First-principles data

| Compound | Space group | System | Functional | Computed smallest direct gap [eV] |
|---|---|---|---|---|
| ZrSnO4 | I-4m2 | (001) biaxial strain, ε = +0.8% | B3PW91 | 5.444 |
| vacancy-ordered double perovskite rubidium hexabromostannate | - | (001) biaxial strain, ε = +1.5% | rSCAN | 1.611 |